Calculated properties

Within scalar-relativistic r2SCAN, a neutral Ba atom interacting with a neutral Re atom in vacuum (lowest electronic state found, classical scattering by the repulsive part of the potential, by centre-of-mass energy) (remark: not checked against measurements) is found to have a diffusion cross section at 100 eV of 5.65 Å², a diffusion cross section at 300 eV of 3.76 Å², a diffusion cross section at 1000 eV of 2.20 Å² and a diffusion cross section at 3000 eV of 1.24 Å².

a neutral Br atom interacting with a neutral Au atom in vacuum (lowest electronic state found, classical scattering by the repulsive part of the potential, by centre-of-mass energy) was studied in scalar-relativistic LDA (remark: not checked against measurements), where its diffusion cross section at 100 eV equals 4.86 Å², its diffusion cross section at 300 eV equals 3.23 Å², its diffusion cross section at 1000 eV equals 1.86 Å² and its diffusion cross section at 3000 eV equals 1.03 Å².

an isolated pair of neutral As and Sb atoms (lowest electronic state found, classical scattering by the repulsive part of the potential, by centre-of-mass energy) was studied in scalar-relativistic PBE0 (remark: not checked against measurements), where its diffusion cross section at 100 eV equals 4.75 Å², its diffusion cross section at 300 eV equals 3.02 Å², its diffusion cross section at 1000 eV equals 1.70 Å² and its diffusion cross section at 3000 eV equals 0.884 Å².

a neutral Ne atom interacting with a neutral Nb atom in vacuum (lowest electronic state found, classical scattering by the repulsive part of the potential, by centre-of-mass energy) was studied in scalar-relativistic CCSD(T) (remark: not checked against measurements), where its diffusion cross section at 100 eV equals 3.09 Å², its diffusion cross section at 300 eV equals 1.77 Å², its diffusion cross section at 1000 eV equals 0.900 Å² and its diffusion cross section at 3000 eV equals 0.413 Å².

Within scalar-relativistic PBE0, a neutral Ti atom interacting with a neutral Mo atom in vacuum (lowest electronic state found, classical scattering by the repulsive part of the potential, by centre-of-mass energy) (remark: not checked against measurements) is found to have a diffusion cross section at 100 eV of 3.62 Å², a diffusion cross section at 300 eV of 2.36 Å², a diffusion cross section at 1000 eV of 1.32 Å² and a diffusion cross section at 3000 eV of 0.666 Å².

Within scalar-relativistic ωB97M-V, a neutral Ar atom interacting with a neutral Te atom in vacuum (lowest electronic state found, classical scattering by the repulsive part of the potential, by centre-of-mass energy) (remark: not checked against measurements) is found to have a diffusion cross section at 100 eV of 4.79 Å², a diffusion cross section at 300 eV of 2.83 Å², a diffusion cross section at 1000 eV of 1.42 Å² and a diffusion cross section at 3000 eV of 0.688 Å².

a neutral Mo atom interacting with a neutral Hg atom in vacuum (lowest electronic state found, classical scattering by the repulsive part of the potential, by centre-of-mass energy) was studied in scalar-relativistic ωB97M-V (remark: not checked against measurements), where its diffusion cross section at 100 eV equals 5.48 Å², its diffusion cross section at 300 eV equals 3.51 Å², its diffusion cross section at 1000 eV equals 2.05 Å² and its diffusion cross section at 3000 eV equals 1.15 Å².

Within scalar-relativistic r2SCAN, a neutral Ti atom interacting with a neutral Sr atom in vacuum (lowest electronic state found, classical scattering by the repulsive part of the potential, by centre-of-mass energy) (remark: not checked against measurements) is found to have a diffusion cross section at 100 eV of 4.13 Å², a diffusion cross section at 300 eV of 2.50 Å², a diffusion cross section at 1000 eV of 1.29 Å² and a diffusion cross section at 3000 eV of 0.627 Å².

a neutral Be atom interacting with a neutral Al atom in vacuum (lowest electronic state found, classical scattering by the repulsive part of the potential, by centre-of-mass energy) was studied in scalar-relativistic CCSD(T) (remark: not checked against measurements), where its diffusion cross section at 100 eV equals 1.55 Å², its diffusion cross section at 300 eV equals 0.734 Å², its diffusion cross section at 1000 eV equals 0.267 Å² and its diffusion cross section at 3000 eV equals 0.0832 Å².

Within scalar-relativistic CCSD(T), a neutral P atom interacting with a neutral Bi atom in vacuum (lowest electronic state found, classical scattering by the repulsive part of the potential, by centre-of-mass energy) (remark: not checked against measurements) is found to have a diffusion cross section at 100 eV of 4.53 Å², a diffusion cross section at 300 eV of 2.75 Å² and a diffusion cross section at 1000 eV of 1.47 Å².

an isolated pair of neutral Cl and Ba atoms (lowest electronic state found, classical scattering by the repulsive part of the potential, by centre-of-mass energy) was studied in scalar-relativistic LDA (remark: not checked against measurements), where its diffusion cross section at 100 eV equals 4.83 Å², its diffusion cross section at 300 eV equals 2.86 Å², its diffusion cross section at 1000 eV equals 1.40 Å² and its diffusion cross section at 3000 eV equals 0.677 Å².

a neutral Ag atom interacting with a neutral Tl atom in vacuum (lowest electronic state found, classical scattering by the repulsive part of the potential, by centre-of-mass energy) was studied in scalar-relativistic r2SCAN (remark: not checked against measurements), where its diffusion cross section at 100 eV equals 5.81 Å², its diffusion cross section at 300 eV equals 3.80 Å², its diffusion cross section at 1000 eV equals 2.18 Å² and its diffusion cross section at 3000 eV equals 1.22 Å².